1. Ge2MgSe2Te (space group Immm): HSE06 volume 23.4 Å³/atom
2. BaVNiP2 (space group No. 119), +1.6% (110) biaxial strain: HSE06 net magnetic moment 0.21 μB/atom
3. AsOF (space group No. 4): r2SCAN+D3(BJ) volume 16.5 Å³/atom
4. TiMo3 (space group No. 225): PET-OMAD-S (machine-learned potential) volume 15.2 Å³/atom
5. TaTiW2 (space group No. 225): HISS volume 16.2 Å³/atom
6. gamma′-trinickel aluminide, uniaxial strain ε = -1% along [001]: r²SCAN net magnetic moment 0.22 μB/atom; vs observed: unstrained Ni3Al (Pm-3m): saturation moment per atom 0.0563 μB (magnetization measurement)
7. In2SnTeO8 (space group No. 65), external pressure of 2 GPa: r2SCANh volume 12.1 Å³/atom
8. ScGeSe3 (space group No. 148): HSE06+D3(BJ) shear modulus (Hill average) 24.95 GPa, Young's modulus (Hill average) 61.43 GPa, elastic constant C11 109.7 GPa, elastic constant C12 25.18 GPa, elastic constant C13 14.65 GPa, elastic constant C33 46.61 GPa
9. MgScNi (space group I4mm): r2SCAN+rVV10 formation energy -0.22 eV/atom
10. Au2InGaTe4 (space group I-4), at 8 GPa: r²SCAN calculated band gap 0.18 eV
11. PoCl (space group No. 12), +1.5% (001) biaxial strain: LDA (remark: doubtful: it relaxed to a cell whose proportions differ from the given one's by over 8%; without LO-TO splitting) highest zone-center phonon frequency 189 cm-1
12. ordered TaSe0.75S1.25 (space group No. 156), same cell size and shape as Pd4Se3S5: r2SCAN+rVV10 density of states within about 0.4 eV of the Fermi level 0.600 states/eV per atom